First-principles data

AuIrBa6 (space group C2/m) was studied in r2SCAN+rVV10, where its mean Bader charge on barium atoms equals 0.63 e, its mean Bader charge on iridium atoms equals -2.16 e and its mean Bader charge on gold atoms equals -1.62 e.
Within r²SCAN, SiC (space group P42/mnm) is found to have an electron effective mass for density of states calculations of 0.58 m0, an effective DOS Nc (T = 300 K) of 1.1e+19 per cm³, an energy offset of the second conduction band from the first of 2.35 eV, an effective hole mass of 0.62 m0, a density of states effective mass of holes of 1.8 m0 and an effective density of states in the valence band at 300 K of 6.1e+19 per cm³. In the lab, SiC (phase not stated) shows a hole mass of 1 m_e.
Within r2SCAN+rVV10, Sn3HgCs2Br8 (space group R3m) is found to have a hull distance of 137 meV per atom, a crystal binding energy relative to isolated atoms of 2.78 eV atom⁻¹, a theoretical density of 4.15 g/cc and a ΔHf (incl. SOC) of -1.007 eV atom⁻¹.
Within r2SCAN+rVV10, Y4BBr6 (space group C2/c) is found to have a Bader volume averaged over Y sites of 15.8 Å^3, a Bader volume averaged over B sites of 26.1 Å^3 and a Bader volume averaged over Br sites of 36.0 Å^3.